First-principles data

Nb2Cu3Ga (P63/mmc) by DFT (r2SCAN) (remark: the magnetic order is undecided) -> magnetic moment 0.22 μ_B/atom
tetragonal yttrium bismuth oxide (Y2BiO) (P4/nmm) by r2SCAN+rVV10 -> density 7.57 g/cc, decomposition energy (negative if stable) 37 meV/atom, E_coh per atom 5.70 eV/atom, D(E_F) 0.40 per eV per atom
Nb7B6C3 (Cmmm) by DFT (r2SCAN) -> shear elastic modulus 214 GPa, tensile modulus 516 GPa
hexagonal scandium silver selenide (Sc2AgSe) (P63/mmc) by DFT (r2SCAN) -> theoretical bandgap 0.00 eV
spinel magnesium scandium selenide by an optimally tuned hybrid (PBE-based) -> tuned fraction of short-range exact exchange 36.8 %, Wannier spread Ω of the orbital used for tuning 2.42 Å²
hexagonal iridium tin silicide (Ir2Sn2Si) (P63/mmc), (0001) facet by DFT (r2SCAN) -> work function 3.79 eV
MgBeSn2As4 (I-4) by r2SCAN+rVV10 -> magnetic moment 0.00 μ_B/atom
hexagonal europium aluminum oxide (EuAl12O19) (P63mc) by DFT (r2SCAN) -> bulk modulus K 207 GPa
rhombohedral BaAg2Ga intermetallic (R-3m) by DFT (r2SCAN) -> density 6.61 g/cc, E_coh per atom 2.92 eV/atom, D(E_F) 0.51 per eV per atom
monoclinic bismuth indium gallium sulfide (BiIn2GaS6) (P21/m) by hybrid DFT (HSE06) -> theoretical smallest direct band-gap energy E_g,dir 2.76 eV
hexagonal neodymium rhodium silicide (Nd2RhSi3) (P6/mmm) by r2SCAN+rVV10 -> volume per atom 20.5 Å3/atom
monoclinic Mg6 S1 Se5 (C2/m) by hybrid DFT (HSE06) -> ΔE_f -1.43 eV/atom
Fe17Ti11O42 (P1) by r2SCAN+U -> largest atomic magnetic moment 3.97 μ_B, magnetization 0.70 T, energy advantage of parallel spin alignment over the best alternative arrangement -55 meV per magnetic atom
monoclinic yttrium vanadium oxide (YV3O9) (C2/c) by DFT (r2SCAN) -> volume per atom 18.3 Å3/atom
Sc4As3 (I-43d) by DFT (r2SCAN) -> volume per atom 19.6 Å3/atom
Pd17In4Se4 (I4/m) by DFT (r2SCAN) -> shear elastic modulus 35 GPa, tensile modulus 95 GPa